DFT results

Crystal, Symmetry, System, Functional, Remark, Result, expt.
MnPS3, -, atomically thin sheet, LDA, not the ground state, net spin moment 0.9 μB per atom, -
Sc2O2Se, I4/mmm, at 10 GPa, PBEsol, -, direction-averaged hole mass m_h (harmonic mean) 0.447 m_e, -
Cu5CoSn2, Pmm2, at 2.5 GPa, PBE, -, lattice parameter a 4.293 angstrom; lattice constant b 5.354 angstrom; length of lattice vector c 4.843 angstrom; crystallographic density D_x 9.161 g/cc; mean nearest-neighbor separation 2.595 angstrom; shortest Cu nearest-neighbour distance 2.565 angstrom, -
CaMg2As2, P-3m1, "+1.6% biaxial strain in the (0001) plane, other dimensions held", PET-OMat-S+D3(BJ) (machine-learned potential), -, lowest zone-center optical phonon frequency (negative if imaginary) 109.2 1/cm, -
perovskite BaSnO3, -, +0.5% uniaxial strain along [111], PBE0@PBE, -, calculated energy gap 3.3 eV, "unstrained BaSnO3 (cubic perovskite, Pm-3m): band gap 3.0 eV (indirect, approximate)"
IrCo3Si4, R3, -2% biaxial strain in the (0001) plane, PBE, -, strain energy 11.75 meV/atom; ⟨σ_∥⟩ (tension positive) -8.123 GPa, -
ordered Sn0.5Ge0.5O2, F-43m, -, r2SCAN, without LO-TO splitting, top zone-centre optical mode 1046 1/cm, -
Al3As2Sb, Cm, on the lattice of Ga3As2Sb, r2SCAN, -, mean nearest-neighbor separation 2.486 angstrom; average Al-site bond length (4 nearest neighbors) 2.524 angstrom, -
ordered Hf0.5Ti0.5NbSi2, Pm, +1.5% biaxial strain in the (100) plane, r2SCAN, -, electronic density of states near the Fermi level (within about 0.2 eV) 0.479 states/eV per atom; strain energy 7.023 meV/atom; ⟨σ_∥⟩ (tension positive) 4.872 GPa, -
Mo3PtS8, P-6m2, -, PBE+D3(BJ), -, electronic density of states near the Fermi level (within about 0.4 eV) 0.250 states/eV per atom, -
ordered Ba0.5Sr0.5HfO3, P4/mmm, at 3 GPa, PBE, -, V/N 14 A^3/atom, -
MnPd2, Pnma, -, MACE-MPA-0 (machine-learned potential), -, V/N 15 A^3/atom, -
CTe3S, Cm, -, MACE-MPA-0 (machine-learned potential), doubtful: it includes the strain energy of another functional's geometry, heat of formation 0.7 eV/atom, -
ordered Hf0.25Ti0.75N, Cmmm, "+2% biaxial strain in the (001) plane, other dimensions held", revTPSS, -, calculated energy gap 0.0 eV, -
hcp Ru, P6_3/mmc, -3.6% biaxial strain in the (11-20) plane, PBEsol, -, calculated energy gap 0.0 eV, "unstrained Ru (hexagonal, P63/mmc): band gap 0 eV (a metal, no gap)"
SrFeCO2, P4/mmm, "+1.5% uniaxial strain along [001], other dimensions held", PBE, -, mean nearest-neighbor separation 2.099 angstrom; shortest Sr nearest-neighbour distance 2.743 angstrom; largest Sr–ligand distance in the first coordination shell 2.862 angstrom, -